{"formula": "YZnPTe", "sg": "R3̄m", "xc": "HSE06+D3", "calculated bandgap energy [eV]": 0.7}
{"formula": "TaW₃S₅Se₃", "sg": "Cm", "case": "biaxially strained by +1% in the (100) plane", "xc": "vdW-DF-cx", "density of states within about 0.4 eV of the Fermi energy [states/eV per atom]": 0.250}
{"formula": "Ga₃BPAs₂Sb", "sg": "P1", "xc": "PET-OMAD-S (machine-learned potential)", "remark": "without LO-TO splitting", "maximum zone-center phonon frequency (no LO-TO splitting) [cm^-1]": 614}
{"formula": "W₅Mo₄Fe", "sg": "P4/mmm", "xc": "AM05", "density of states within about 0.2 eV of the Fermi energy [states/eV per atom]": 0.604, "spin polarization around the Fermi energy [%]": 0.03, "highest spin moment of any atom [Bohr magnetons]": 1.902}
{"formula": "NaC₉H₇O₇", "sg": "P1̄", "case": "uniaxial [001] strain of -0.5%", "xc": "r2SCAN", "remark": "doubtful", "hole eff. mass (directional harmonic avg.) [m_0]": 2.631}
{"formula": "CrNb₂CN₂", "sg": "I4/mmm", "xc": "PET-OMat-S (machine-learned potential)", "remark": "without LO-TO splitting", "maximum zone-center phonon frequency (no LO-TO splitting) [cm^-1]": 798}
{"formula": "Sr₂CoB₂O₆", "sg": "C2/m", "xc": "TPSS", "magnetic moment per atom [μ_B/atom]": 0.3}
{"formula": "Hf₅S₂Se₆Te₂", "sg": "P3m1", "case": "biaxially strained by -1.2% in the (0001) plane", "xc": "r2SCAN+D3(BJ)", "density of states within about 0.4 eV of the Fermi energy [states/eV per atom]": 0.184, "E_strain [meV atom⁻¹]": 3.441, "average of the two in-plane principal stresses (tension taken as positive) [GPa]": -1.761}
{"formula": "mercuric telluride (HgTe)", "sg": "F4̄3m", "case": "biaxially strained by -2% in the (110) plane", "xc": "Stillinger-Weber (force field)", "E_strain [meV atom⁻¹]": 5.384, "average of the two in-plane principal stresses (tension taken as positive) [GPa]": -1.284}
{"formula": "Ru₃CoPt₂Ni₂", "sg": "Pmmm", "xc": "TM", "magnetic moment per atom [μ_B/atom]": 0.5}
{"formula": "PuB12", "sg": "Fm-3m", "case": "+3% uniaxial strain along [001], other dimensions held", "xc": "PBEsol", "density of states within about 0.4 eV of the Fermi energy [states/eV per atom]": 0.275, "spin polarization around the Fermi energy [%]": 36.61, "highest spin moment of any atom [Bohr magnetons]": 4.053, "E_strain [meV atom⁻¹]": 10.05, "uniaxial normal stress (compression negative) [GPa]": 13.14}
{"formula": "MgZnPb₂P₄O₁₆", "sg": "C2/m", "xc": "WC", "remark": "doubtful: it includes the strain energy of another functional's geometry", "ΔHf [eV per atom]": -1.8}
{"formula": "PdPt₃Si₄", "sg": "P1̄", "xc": "HSE06", "remark": "doubtful: it includes the strain energy of another functional's geometry", "ΔHf [eV per atom]": -0.8}
{"formula": "FeCo7", "sg": "P-6m2", "xc": "LDA", "remark": "doubtful: it includes the strain energy of another functional's geometry", "ΔHf [eV per atom]": 0.0}
{"formula": "Nb4Ta3Mo2", "sg": "P-3m1", "case": "at 8 GPa", "xc": "r2SCAN", "remark": "doubtful", "density of states within about 0.2 eV of the Fermi energy [states/eV per atom]": 0.923}
{"formula": "WMnFeZn", "sg": "F4̄3m", "case": "lattice fixed to that of WMnFeAl", "xc": "OFR2", "magnetic moment per atom [μ_B/atom]": 0.2}
{"formula": "MgCd₂Hg₂Te₅", "sg": "I4̄m2", "case": "uniaxial [001] strain of +2%", "xc": "r2SCAN", "V/N [A^3/atom]": 35}
{"formula": "Fe14CoGa", "sg": "Cmmm", "xc": "PET-OMat-S (machine-learned potential)", "lowest ω_opt(Γ) (< 0 if imaginary) [cm^-1]": 91.58}
{"formula": "CrAg₃", "sg": "Pm3̄m", "xc": "PBEsol", "ΔHf [eV per atom]": 0.3}
{"formula": "2H-YCuO₂", "sg": "P6₃/mmc", "xc": "PET-OMat-S (machine-learned potential)", "V/N [A^3/atom]": 16}
{"formula": "NiGeO₃", "sg": "R32", "case": "R32 site ordering, fraction of unlike pairs = 88%", "xc": "r2SCAN", "remark": "not the ground state", "ΔHf [eV per atom]": -1.5}
{"formula": "C4H6P10", "sg": "P21/c", "xc": "rVV10", "ΔHf [eV per atom]": 0.3}
{"formula": "Ga₂Se₂S", "sg": "R3m", "xc": "rev-vdW-DF2", "remark": "doubtful: the cells may differ in a second way, such as a distortion that only some of them made, so their differences needn't come from the stated change", "electron effective mass m* [m_0]": 0.11}
{"formula": "InCu2Sb", "sg": "P4/mmm", "xc": "PBEsol", "V/N [A^3/atom]": 19}